DFT results

| crystal | space group | case | functional | theoretical band-gap energy [eV] |
|---|---|---|---|---|
| LaMnP2 | R-3m | - | DFT-HSE06 | 0.00 |
| AlInPAs | P3m1 | - | WC | 1.10 |
| Al4Fe3 | I4/mmm | - | DFT (LDA) | 0.00 |
| SnGeS2Se2 | Cm | +1% biaxial strain parallel to (100) | DFT (LDA) | 0.39 |
| InAu2Sb | Pm | - | DFT-HSE06 | 0.00 |
| Pb2Cd2KRb3 | Pm | - | DFT-HSE06 | 0.43 |
| HgMgS2 | Pmc21 | - | AM05 | 1.44 |
| CdLaAu2Zn2 | P-3m1 | +1.5% uniaxial strain along [11-20] | DFT-HSE06 | 0.00 |
| Ag3K3SbAs | R3m | at 1.5 gigapascals | HISS | 1.86 |
| GeH3BCl5PSi | P21/m | at 1 gigapascals | r²SCAN-L | 3.00 |
| ZrHf3C2 | Pm | - | DFT-r2SCAN | 0.00 |
| Ge3SnC4 | Pm | - | DFT-HSE06 | 0.00 |